OH-terminated α-cristobalite SiO2(101) bearing 4.9 single Si–OH groups per square nanometer, surface O atom (bonded to Si, and to Al of the adsorbate; 0.4 Å below the adsorbate-free surface's top heavy atom) beside the adsorbed product of the step O-AlCl2* + NH3 → O-AlCl(NH2)* + HCl (earlier: AlCl3 monomer binds at O-H and loses Cl as HCl), areal coverage of 0.61 per square nanometer | r²SCAN+rVV10 (remark: the product may have lower forms) | bond distance R(O–Si): 1.59 Å | d(O–Al_ads): 1.71 Å